| Formula | Space group | Functional | Energy of mixing from V3Te and V3Se in the Pm-3n structure [meV/atom] |
|---|---|---|---|
| V6TeSe | Pm-3 | RPA@r2SCAN | 23.48 |